{"formula": "ordered ZrS₀.₅Se₁.₅", "sg": "Cm", "case": "2D slab, 2-layer", "xc": "r²SCAN+D3(BJ)", "remark": "doubtful", "electron affinity [eV]": 5.2}
{"formula": "LiNa₂O₆Rh₃", "sg": "C2/m", "xc": "HSE06", "computed band gap [eV]": 3.2}